First-principles data

α-cristobalite SiO2(101) with 4.9 single silanols per nm², band of the O-H stretch of OH bonded to Si (the lower in wavenumber of 2 such; one mode per cell) at the reacting site after the step O-SiMe3* + Al2Me6 → O-Al2Me5* + SiMe4 (earlier: SiMe3(NMe2) binds at O-H and loses NMe2 as HNMe2), 1.6 nm² cell by r2SCAN+rVV10 (remark: not checked against measurements; the product may have lower forms) → infrared intensity (per cell, field normal to the surface) 23 km/mol